Compound  Symmetry  System  Method  Density of states within about 0.2 eV of the Fermi level [states/eV per atom]
tetragonal HgGaSe2  I4/mcm, tetragonal  at 2 GPa  DFT-PBEsol  0.406